| Formula | System | Functional | Remark | Result |
|---|---|---|---|---|
| bare Co(0001) | ordered monolayer of the alcohol C18H38O (R-OH → RO* + ½ H2, R = octadecyl), 3.81 molecules per nm², 1 per cell | BEEF-vdW on rev-vdW-DF2 geometries | not checked against measurements; uncertain by about 0.2 μB | spin moment of the ferromagnetic slab after coating minus that before 0.1 μB per molecule |
| entrance-channel complex of the gas-phase Ta(CH3)3Cl2 + CH3SH → Ta(CH3S)(CH3)2Cl2 + CH4 protolysis | singlet state | ωB97X-D3(BJ) | - | r(H–C) for the bond made in the reaction 2.71 Å; Mayer bond index of the H-C bond that the reaction creates 0.00 |